{"formula": "C_i near the SiO2/4H-SiC interface, polar (0001) and (000-1) faces", "case": "3.3 Å into the amorphous SiO2 from interface 1, the Si face, (0001), of 4H-SiC against SiO2, bonded to 1 O + 1 Si at charge +2, bonded to 1 O + 2 Si at charge -2", "xc": "DFT-HSE06", "remark": "one site in one model; shallow levels aren't counted; includes a wider rearrangement of the stack", "stable charge state at the VBM of 4H-SiC [e]": 2, "equilibrium defect charge with EF aligned to the bottom of the conduction band of 4H-SiC [e]": -1}
{"formula": "hydroxylated α-cristobalite SiO2(101) (single silanols, 4.9 OH/nm²)", "case": "C atom (in C6H20Hf2N3O3; bonded to 3 H and N; one of 6 alike) of the adsorbed product of the step Hf-O-H* + Hf(NMe2)4 → Hf-O-Hf(NMe2)3* + HNMe2 (earlier: HfCl4 binds at O-H and loses Cl as HCl, then H2O replaces the grafted group's Cl with OH, releasing HCl (three times)), surface coverage 0.61 nm⁻²", "xc": "r2SCAN ΔSCF on r2SCAN+rVV10 geometries", "remark": "its lab check passed, but had no case like this; the product may have lower forms", "C 1s BE (vs. E_vac of the adsorbate-free surface, one-point calibration to experiment) [eV]": 290.73}
{"formula": "amorphous Si3N4 with 4.3 NH2 and 4.3 NH per 100 Å² of surface", "case": "reaction Mo(cht)(CO)3 → Mo(cht)(CO)2* + CO (Mo(cht)(CO)3 = tricarbonyl(cycloheptatriene)molybdenum) at a full inhibitor layer of acetylacetone (enol) (bound by Hacac + NH2* → C5H7O2* + NH3; 3.4 per nm²), less one molecule per cell,, cell footprint 1.16 nm²", "xc": "rev-vdW-DF2//r2SCAN+rVV10", "remark": "not checked against measurements; its edge-sharing tetrahedra may be unusually reactive; one patch of a glass that a learned potential made; the separated products may be too high; the slab has a lower form", "ΔE, separated reactants → separated products [eV]": 1.98}
{"formula": "magnesium- and tungsten-doped TiO2 anatase (1 Mg and 1 W in place of titanium in 8 formula units)", "case": "energetically most favorable arrangement found, stress-free cell (P-42m)", "xc": "DD-PBE0 on r2SCAN+rVV10 geometries", "remark": "not checked against measurements", "computed VBM–CBM gap [eV]": 3.66}
{"formula": "L21 Cu2ZrAl", "case": "relaxed using the r2SCAN functional", "xc": "r2SCAN with spin–orbit coupling", "G/A (ballistic) across (001) [×10¹⁵ S/m²]": 0.566, "G/A (ballistic) across (110) [×10¹⁵ S/m²]": 0.604, "G/A (ballistic) across (111) [×10¹⁵ S/m²]": 0.642}
{"formula": "V_O defect in amorphous Ga2O3", "case": "N = 180 atoms, sample 1", "xc": "HSE06 (relaxed in HSE06)", "remark": "a learned potential made the glass; not checked against measurements; the RPA puts such levels lower in energy", "+2/0 transition level depth below the conduction band edge, from the global-minimum site of each charge state [eV]": 0.32}
{"formula": "Si2N2O with an amorphous structure", "case": "one Ar atom, at one cell's limiting aperture, a ring window of 6 Si, 5 N and 1 O atoms, centered 1.56 Å from the closest atom of the undeformed glass, nearest contact Ar–O 2.23 Å", "xc": "r2SCAN on r2SCAN+rVV10 geometries", "remark": "not checked against measurements; a learned potential made the glass", "percolation barrier for permeation through the glass, measured from the free gas [eV]": 6.45}
{"formula": "dissociative electron attachment to gas-phase Te(NH2)2 forming NH2⁻ and Te(NH2)", "xc": "B2GP-PLYP-D3(BJ)//ωB97X-D3(BJ)", "remark": "not checked against measurements", "thermochemical threshold at 0 K [eV]": 1.61}
{"formula": "HfSiO4 with an amorphous structure", "case": "reaction Si-O + H2O → Si-OH + H-O of one molecule with one Si-O bond, attack on Si with 4 O ligands, at one bond of length 1.59 Å selected for a low TS, leaving O attached to 1 Si and 1 Hf at 117° relative to the bond", "xc": "transition-state theory on r2SCAN+rVV10", "remark": "not checked against measurements; a learned potential made the glass; other bonds change too; includes the molecule's move from another atom, where it may react more easily; the attacked bond doesn't fully break; no tunnelling or back reaction", "log₁₀ A (pre-exponential factor A in s⁻¹, with zero-point correction, 25 °C)": 13.0, "log₁₀ A (pre-exponential factor A in s⁻¹, with zero-point correction, 400 °C)": 12.9, "log₁₀ A (pre-exponential factor A in s⁻¹, with zero-point correction, 900 °C)": 13.0}
{"formula": "gaseous IrH(NH2)Cl3", "xc": "ωB97M-V//ωB97X-D3(BJ)", "remark": "a ground state's spin is unsure; strong spin-orbit coupling is left out", "singlet–triplet gap (ET − ES) [kJ mol⁻¹]": 2.9}
{"formula": "splitting of AgO(g) into atomic silver and atomic oxygen", "xc": "r2SCAN-D4//ωB97X-D3(BJ)", "remark": "not checked against measurements", "bond cleavage energy at 0 K [eV]": 2.18}
{"formula": "isolated slab with 6 metal-atom layers built from bulk ferroelectric Pca21 Hf0.5Zr0.5O2 in the (001) orientation", "case": "polar along c, alternating Hf/Zr cation planes, 26 Å² surface cell with 1 O per face exchanged for 2 Cl each, faces named after the polarization direction as cut", "xc": "r2SCAN on r2SCAN+rVV10 geometries", "remark": "not checked against measurements; the film left that phase as it relaxed, and what it became depends on the search; rough, as the bare film leaves this phase", "reaction energy ΔEr of the pristine film with HCl, releasing H2O, per O replaced by 2 Cl (negative if favourable) [eV]": -0.803}